First-principles data

* monoclinic LaCoN₃(0 1 0) in C2/m, 8.0 Å thin film: r2SCAN+rVV10 electron affinity 2.36 eV
* hexagonal CaAlAsO in P6₃mc, neutral Ar interstitial defect (Arᵢ), 32-atom simulation cell: r²SCAN largest shift of a host atom 0.267 Å
* monoclinic TlAsSe₃(1 0 0) in P2₁, 19.1 Å thin film: GGA-PBEsol electron affinity 3.89 eV
* rhombohedral Sc₄RuCu₂Ga in R-3m: r²SCAN density of states within about 0.4 eV of the Fermi level 0.555 states/eV per atom
* LaNbPO in P4/nmm, (100) surface, 8.0 Å film: HSE density of states within about 0.2 eV of the Fermi level 0.430 states/eV per atom
* orthorhombic CaZrO₃(0 1 0) in Cmcm, 5.2 Å thin film: GGA-PBEsol surface energy 1.68 J/m²
* monoclinic SrLaCuSe₃(0 1 0) in P2₁/m, 10.3 Å thin film: HSE calculated band gap 2.00 eV
* Hf3N in R-3c, Ti substituting for Hf, 1 in 24: GGA-PBEsol substitution energy 0.12 eV
* tetragonal ScZr₂Fe in P4mm, Ta on the Zr site (Ta_Zr) (13-fold site), 1 out of 16: r²SCAN lattice constant a 3.167 Å, lattice constant c 7.751 Å, mean distance from the doped site to its 13 nearest neighbours 2.959 Å, change in volume per atom -0.734 %
* Sc₂Ni₂In, (100) thin film, with a thickness of about 7 Å, orientation given in the ordered crystal's own axes: GGA-PBEsol work function 3.44 eV
* tetragonal ScFeGe in P4/nmm, neutral Sc vacancy (V_Sc), 24-atom simulation cell: r2SCAN+rVV10 density of states within about 0.4 eV of the Fermi level 0.538 states/eV per atom, spin polarisation near the Fermi level -20.38 %, net spin moment of the cell 22.87 μB, largest spin moment on one atom 2.893 μB
* orthorhombic Cd₃Zn₂S₃Se₂ in Imm2: HSE calculated smallest direct gap 1.927 eV
* orthorhombic Sc₄C₂SbP in Amm2: GGA-PBEsol calculated band gap 0.00 eV
* orthorhombic ordered Sn₀.₂₅Ge₀.₇₅ in Pmm2: r²SCAN volume 25.7 Å³ per atom
* tetragonal Sc₅FeZn₄(1 1 0) in P4/mmm, 9.1 Å thin film: HSE (remark: doubtful: it includes the strain energy of another functional's geometry) surface energy 1.24 J/m²
* hexagonal Mo₄Cr₃ in P6/mmm, neutral Mo vacancy (V_Mo) (15-fold site), 28-atom simulation cell: r²SCAN mean outward shift of the defect site's first shell of neighbours -0.036 Å, largest shift of a host atom 0.149 Å